DFT results

Q: What does HSE06@PBE give for hafnium silicate (space group Cmmm, No. 65) (uniaxial ε_[001] = +1.5%, ε⊥ = 0)?
A: The calculated smallest direct gap is 3.702 eV.

Q: What does DFT-PBE give for GaHg (space group P213) (+2% uniaxial strain along [001])?
A: The density of states within about 0.2 eV of the Fermi level is 0.425 states/eV per atom and the uniaxial stress, positive in tension is -0.159 GPa.